First-principles data

formula & functional & remark & thermochemical threshold energy at 0 K [eV] \\
\hline
the gas-phase dissociative ionization e⁻ + GaHBr2 → GaHBr + Br⁺ + 2 e⁻ & ωB97M-V//ωB97X-D3(BJ) & not checked against measurements & 15.35 \\
gas-phase dissociative electron attachment e⁻ + Nb(NtBu)F → NbF⁻ + NtBu & B2GP-PLYP-D3(BJ)//ωB97X-D3(BJ) & not checked against measurements; a ground state's spin is unsure & 4.87 \\
the gas-phase ion-pair formation e⁻ + PCl2(NHMe) → PCl(NHMe)⁺ + Cl⁻ + e⁻ & ωB97M-V//ωB97X-D3(BJ) & not checked against measurements & 6.78 \\
gas-phase electron-impact dissociative ionization Sr(allyl) + e⁻ → allyl⁺ + Sr + 2e⁻ & B2GP-PLYP-D3(BJ)//ωB97X-D3(BJ) & not checked against measurements & 9.53 \\
gas-phase electron-impact dissociative ionization MoCl₃Br + e⁻ → Cl⁺ + MoCl₂Br + 2e⁻ & B2GP-PLYP-D3(BJ)//ωB97X-D3(BJ) & not checked against measurements & 16.41 \\
gas-phase ion-pair formation e⁻ + Ru(allyl)Cl(CO)3 → Ru(allyl)Cl(CO)2⁻ + CO⁺ + e⁻ & B2GP-PLYP-D3(BJ)//ωB97X-D3(BJ) & not checked against measurements & 13.61 \\
the gas-phase ion-pair formation e⁻ + SiH3(OCH2CF3) → SiH2(OCH2CF3)⁺ (rearranged) + H⁻ + e⁻ & PBE0-D3(BJ)//ωB97X-D3(BJ) & not checked against measurements & 9.73 \\
the gas-phase dissociative ionization e⁻ + SiH2(NH2)2 → SiH2(NH2)⁺ + NH2 + 2 e⁻ & CCSD(T)//ωB97X-D3(BJ) & not checked against measurements & 11.22 \\
reaction Rh(NH₂)(OAc)₂(g) + e⁻ → Rh(NH₂)(OAc)(g) + OAc⁻(g) & B2GP-PLYP-D3(BJ)//ωB97X-D3(BJ) & not checked against measurements & 0.13 \\
the gas-phase dissociative ionization e⁻ + SnCl2(OH2) → SnCl(OH2)⁺ + Cl + 2 e⁻ & B2GP-PLYP-D3(BJ)//ωB97X-D3(BJ) & not checked against measurements & 10.39 \\
gas-phase ion-pair dissociation e⁻ + GaH(PH₃) → Ga(PH₃)⁺ + H⁻ + e⁻ & r²SCAN-D4//ωB97X-D3(BJ) & not checked against measurements & 7.58 \\
gas-phase dissociative electron attachment e⁻ + CoCp(OH2) → Co(OH2) + Cp⁻ & r²SCAN-D4//ωB97X-D3(BJ) & not checked against measurements & 1.63 \\